At the SevenNet-l3i5 (machine-learned potential) level, RhCoIr2 [C2/m] (remark: not the ground state) shows an atomic volume of 13.7 Å^3/atom.
According to DFT-LDA, Cd2SeTe [P4/mmm] (at 1.5 GPa) has an elastic constant C13 of 41.55 GPa, an elastic constant C33 of 141.5 GPa, an elastic constant C44 of 22.91 GPa, a polycrystalline Poisson's ratio ν (Hill average) of 0.315, a speed of sound (longitudinal, polycrystalline) of 3.955 km/s and a polycrystalline shear wave velocity of 2.056 km/s.
According to PBE+D3(BJ), W3MoSe6Te2 [Pm] has a m_h* (harmonic average over directions) of 1.014 m_e.
According to PBE0@PBE, CO2 [P42/mnm] (under an applied pressure of 4 GPa) has a calculated lowest direct bandgap of 3.657 eV.